Simulation summary

| Formula | Case | Functional | Increase in potential energy at t = 9 fs [eV] | Increase in potential energy at t = 20.97 fs [eV] | Increase in potential energy at t = 34.83 fs [eV] | Increase in potential energy at t = 55.68 fs [eV] | Increase in potential energy at t = 79.76 fs [eV] | Increase in potential energy at t = 105.59 fs [eV] |
|---|---|---|---|---|---|---|---|---|
| initially bare Al(111), then modified (added F: 14.5 per nm²) | recoil ejection of AlF from the surface, kick along the outward normal to the group AlF as a whole, which has 1 Al-Al and 4 Al-F bonds to the surface and whose Al lies 1.46 Å below the highest atom, 0.83 nm² cell at 0 K, one trajectory after a recoil of 8.315 eV | r²SCAN molecular dynamics | 1.56 | 4.14 | 4.77 | 4.89 | 5.49 | 5.28 |